Calculated properties

Formula  Space group  System  Theory  Remark  log10 of the vacancy concentration per host atom required to trap 50% of the C at 100 °C  log10 of the vacancy concentration per host atom required to trap 50% of the C at 400 °C  log10 of the vacancy concentration per host atom required to trap 50% of the C at 800 °C
RhAl  Pm-3m  C bound to the Al vacancy  PBEsol on rescaled r²SCAN geometries  not checked against measurements  -10.1  -5.9  -4.1